DFT results

According to r2SCAN, Y4ZrIn5 in P4/mmm has a minimum zirconium–indium bond distance d_min of 3.15 angstrom and a minimum yttrium–indium bond distance d_min of 3.28 angstrom.
According to r2SCAN, LaTiO2N (lanthanum titanium oxynitride) in P1 has a minimum titanium–nitrogen bond distance d_min of 1.81 angstrom, a minimum titanium–oxygen bond distance d_min of 1.90 angstrom and a minimum lanthanum–oxygen bond distance d_min of 2.39 angstrom.